DFT results

Experiment gives unstrained Ag2CdSnSe4 (orthorhombic, Cmc21) a density of 5.821 g/cm³ (calculated from X-ray cell). Within r²SCAN, Ag2CdSnSe4 in #121 (biaxially strained by +3% in the (110) plane) is found to have an a-axis lattice constant of 6.014 Å, a unit cell dimension c of 12.80 Å, a theoretical density of 5.482 g/cm³, a mean nearest-neighbor separation of 2.616 Å, a minimum first-shell coordination distance d_min of Cd of 2.680 Å and a first-shell Cd bond distance (max.) of 2.726 Å.
behierite (BTaO4) was studied in HSE, where its computed VBM–CBM gap equals 5.19 eV.